crystal; system; theory; EA [eV]; expt.
InN; (10-10) surface, 15.3-Å-thick slab; HSEsol; 4.88; InN (P63mc): electron affinity = 5.7 eV